DFT results

Sc3CrO6 (space group R-3); r²SCAN (remark: the magnetic order is undecided); magnetic moment 0.00 μB/atom
CuMg2O3 (space group Immm); r2SCAN+U+rVV10; magnetic moment 0.00 μB/atom
Ta3Ni4Pt2 (space group I4/mmm); r²SCAN; magnetic moment 0.00 μB/atom
BaAc2O4 (space group Cmcm); r²SCAN; magnetic moment 0.00 μB/atom